Computed values

1. α-cristobalite SiO₂(101) at a single-silanol coverage of 4.9 groups/nm², etch step (*CH2)2(*O)SiF + H2O(g) → (*CH2)2SiF(OH) + *OH (H2O breaking the Si-O back bond; CH2 in place of two of the site's O neighbours), in-plane cell area of 1.63 nm²: transition-state theory on HSE06-D3(BJ)//r²SCAN+rVV10 with a CCSD(T) cluster correction (remark: r2SCAN+rVV10 missed its lab check on barriers) log10 reaction rate (s⁻¹ per free site, from gas, 1 Torr, 25 °C) -22.0, log10 reaction rate (s⁻¹ per free site, from gas, 1 Torr, 250 °C) -11.9, log10 reaction rate (s⁻¹ per free site, from gas, 1 Torr, 600 °C) -6.4, log10 of the rate constant in s⁻¹ for reaction from the adsorbed state at 25 °C -21.6, log10 of the rate constant in s⁻¹ for reaction from the adsorbed state at 250 °C -7.4, log10 of the rate constant in s⁻¹ for reaction from the adsorbed state at 600 °C 0.1
2. HF₂⁻-mediated Zr–O bond cleavage in the Zr(OH)₃-OSi(OH)₃ cluster model of zirconium silicate in aqueous solution, plus 3 explicit H2O, etchant conc. 1 M, route beginning with attachment of the incoming group to the metal: PBE0-D3(BJ)/SMD//B3LYP-D4 (remark: this method missed its lab check; includes the metal's uptake of water; the metal may hold too few waters; forms with a further bridge, which can be much lower, were left out) Gibbs free energy of the first transition state (Zr-F bond formation) relative to the separated reactants at 25 °C -6.8 kJ mol⁻¹, ΔG of TS2 vs. separated reactants (Zr–F formation, 25 °C) -33.8 kJ mol⁻¹
3. zirconium trialuminide (ZrAl₃) [I4/mmm, tetragonal], D0₂₃, [100] uniaxial tensile stress, other stress components relaxed to zero: r2SCAN (remark: this method missed its lab check; in r2SCAN an instability sets in before the peak) tensile σ_ideal (first true-stress peak) 22.2 GPa, ideal strength normalized by Young's modulus 0.111
4. aqueous etch step in which H₃PO₄ breaks the Si-N bond of SiF₂-NH in silicon nitride modeled as the ring cluster SiF₂NH(SiH₂NH)₃, 3 additional H2O treated explicitly, etchant at 1 mol dm⁻³, associative route as a second alternative to the lowest found: ωB97M-V/C-PCM//B3LYP-D4 (remark: this method missed its lab check; ωB97M-V's Si-N barriers are far below those from measured etch rates) Gibbs free energy barrier at 25 °C (largest rise from the reactants or any preceding minimum) 67.4 kJ mol⁻¹
5. disilicon dinitride oxide (Si₂N₂O) [Cmc2₁, orthorhombic], substitutional Sc on the Si site (Sc_Si), charge +1, spin 1, about C1 symmetry, nucleus: Sc with 1 O at 1.85 Å and 4 N at 1.97 to 2.87 Å, part of the defect, 2.17 Å from the atom with the most spin: DD-PBE0 on HSE06 geometries (remark: not checked against measurements; the sign means little, as η is near 1) nuclear quadrupole coupling constant of ⁴⁵Sc 50.4 MHz
6. the reaction CH3OH* → CH3* + OH* on Ir(111) precovered with 3.1 acac per nm², 1.61 nm² cell, acac: acetylacetonate: harmonic transition-state theory on RPBE//rev-vdW-DF2 (remark: the layer has a lower arrangement that the search missed; the search may have missed a lower arrangement of the layer; only an estimate, as no saddle converged) log10 of the forward rate constant in s⁻¹ at 200 °C -15.3, log10 of the forward rate constant in s⁻¹ at 300 °C -10.7, log10 of the forward rate constant in s⁻¹ at 400 °C -7.5, common logarithm of the reaction probability per surface collision from the gas phase at 300 °C, layer blocking not included -27.5
7. adatom-reconstructed clean Ge(111)-2×2, reaction SnCl4(g) → SnCl3* + Cl* (dissociative adsorption; SnCl3 goes to the Ge rest atom and Cl to the Ge adatom) at an adatom and the nearest rest atom (bare Ge and bare Ge), surface supercell of 1.66 nm²: r²SCAN+rVV10 (remark: not checked against measurements) ΔE_ads before reaction (negative if bound) -1.22 eV, E_rxn (product vs. separated reactants) -2.04 eV
8. rutile stannic oxide [P4₂/mnm, tetragonal], substitutional Y on the Sn site (Y_Sn), N↑ − N↓ equivalent to 1 μB at q = 0 and 0 μB at q = -1: DD-r²SCAN (remark: such values missed their lab check) vertical emission energy for recombination of a conduction band electron with the defect in charge state 0 1.42 eV, vertical optical ionization energy, hole to the valence band, initial charge state 0 2.57 eV